Calculated properties

Zn3Fe4, (001) thin film, film thickness ~10 Å, {100}-oriented with respect to the parent cubic axes by DFT-PBEsol -> computed band gap 0.00 eV
Ti6C5 [C2/m], (110) surface, 13.1 Å film by vdW-DF3-opt1 -> computed band gap 0.00 eV
LaYO3 [P6/mmm], (10-11) surface, 8.1 Å film by DFT-HSE06 -> computed band gap 3.72 eV
Zn5Au [P21/m, No. 11] by r2SCAN+SOC -> computed band gap 0.00 eV
Ca4GeTe5 [I4, No. 79] by DFT-PBEsol -> computed band gap 1.59 eV
(101) ZrScSe surface [P4/nmm, No. 129], slab thickness = 10.4 Å by DFT-r2SCAN -> computed band gap 0.00 eV
beta-OsP4 [P-1] by optB88-vdW -> computed band gap 1.31 eV [experiment: band gap = 0.6 eV (h, triclinic, powder, 450 to 500 K, thermal gap, twice the resistivity activation energy, resistivity vs temperature)]
CuPd3Mg4 [C2/m, No. 12] by DFT-HSE06 -> computed band gap 0.00 eV
Pu2ZnGa3 [R-3m] by TM -> computed band gap 0.00 eV
(11-20) Y2PTe surface [P63/mmc, No. 194], slab thickness = 4.1 Å by DFT-r2SCAN -> computed band gap 0.00 eV
CoIr2Ru [I4/mmm, No. 139] by DFT-HSE06 -> computed band gap 0.00 eV
(110) Pt5Fe4 surface [I4/mmm, No. 139], slab thickness = 22.7 Å by r2SCAN+rVV10 -> computed band gap 0.00 eV
Ga2CaB2O7 [R-3c, No. 167] by DFT-HSE06 -> computed band gap 5.79 eV
Au2Ca4Sr [P21/m, No. 11] by DFT-r2SCAN -> computed band gap 0.00 eV
(010) Sr3SSe2 surface [Immm, No. 71], slab thickness = 12.3 Å by DFT-HSE06 -> computed band gap 3.25 eV
dicopper tin trisulfide (Cu2SnS3) [Imm2, No. 44], (010) face, slab thickness = 17.1 Å by DFT-HSE06 -> computed band gap 0.72 eV